Simulation summary

Co8Fe4Si3Ge (Pm-3m); r2SCAN-L; volume 11 Å³ per atom